DFT results

r2SCAN+rVV10 predicts that Pca21 HfO2(100) on P42/nmc ZrO2(001) has a work of separation of 3.52 J m⁻², a minimum interfacial distance of 2.13 Å and an interface dipole potential of 0.16 eV.
r2SCAN+rVV10 predicts that I-42d MgGeAs2(110) on I-42d AgInS2(110) has a work of separation of 1.40 J m⁻², a minimum distance across the interface of 2.31 Å and an interface dipole energy of -0.35 eV.
r2SCAN+rVV10 gives I-42m Cu2CdSnS4(001) on a P4/nmm WO3(001) substrate a work of separation of 0.44 J m⁻², a minimum interfacial distance of 2.03 Å and an interface dipole potential of -1.53 eV.
r2SCAN+rVV10 gives I4/mmm In(001) on a Pm-3m PrCd(110) substrate a work of separation of 1.73 J m⁻², a minimum interfacial distance of 3.09 Å and a ΔΦ (In relative to PrCd) of 0.53 eV.
r2SCAN+rVV10 predicts that P63/mmc MnTe(10-10) on a F-43m AlSb(110) substrate has a work of separation of 0.53 J m⁻², a minimum interfacial distance of 2.63 Å and an interface dipole potential of 0.34 eV.
r2SCAN+rVV10 gives P-3m1 Hf2N2S(01-11) on a F-43m BeS(110) substrate a work of separation of 0.92 J m⁻², a minimum interfacial distance of 1.69 Å and an interface dipole potential of -1.01 eV.
r2SCAN+rVV10 gives Pm-3m SrTiO3(110) on a P21/m HfSe3(001) substrate a work of separation of 0.37 J m⁻², a minimum interfacial distance of 3.32 Å and an interface dipole potential of 0.18 eV.
r2SCAN+rVV10 predicts that R3m MoS2(0001) on a Fm-3m PbTe(100) substrate has a work of separation of 0.36 J m⁻², a minimum interfacial distance of 3.53 Å and an interface dipole potential of 0.21 eV.
r2SCAN+rVV10 predicts that P63/mmc V2AlC(0001) on a R-3m BaTiF6(11-20) substrate (remark: this method failed a lab check: work of separation) has a work of separation of 1.14 J m⁻².
r2SCAN+rVV10 predicts that Cmcm YGe(010) on a Fm-3m Pt(110) substrate has a work of separation of 4.59 J m⁻², a minimum interfacial distance of 2.45 Å and a ΔΦ (YGe relative to Pt) of -2.88 eV.
r2SCAN+rVV10 gives P213 CoSi(110) on a Fm-3m SrO(100) substrate (remark: this method failed a lab check: work of separation) a work of separation of 1.08 J m⁻².
r2SCAN+rVV10 gives Ni(001)/GeO2(110) (rutile type) (remark: this method failed a lab check: a work of adhesion's change between two substrates) a work of separation of 1.89 J m⁻², an adhesion energy W_ad (capped at twice the metal's surface energy) of 1.89 J m⁻² and a contact angle θ of 111 °.